At the r2SCAN shifted to the HSE06 gap level, Hg3HfSe2F6 (P-3m1) shows a refractive index at long wavelengths of 2.03, an electronic permittivity of 4.10, a refractive index at 589 nm of 2.10, a birefringence at long wavelengths of 0.094, a birefringence at 589 nm of 0.106 and a Abbe number of 20.